Computed values

Mg3(BO3)2 [Pnnm] was studied in harmonic phonons in HSE06 (as a correction to r²SCAN's), where its first moment of the normalized HSE06 phonon DOS equals 538 cm^-1, its ZPE (HSE06) equals 100.1 meV per atom, its lowest phonon frequency at cell-doubling wavevectors (HSE06, negative if imaginary) equals 86 cm^-1, its maximum phonon frequency (HSE06) equals 1438 cm^-1, its HSE06 rms displacement of O along one axis at 0 K equals 0.0523 Å and its HSE06 mean force constant of O equals 340 N/m.
Rb2Tl4O7 [P-31m, No. 162] was studied in Meep, on r²SCAN+rVV10 with the gap of HSE06, where its flat-lens zone efficiency η under 633 nm illumination equals 22.7 %.